| Crystal | Space group | Functional | Atomic volume [Å3/atom] |
|---|---|---|---|
| Fe2CoAl | F-43m | r2SCAN | 11.7 |
| SnZn2SiN4 | Pmn21 | HSE06 | 11.7 |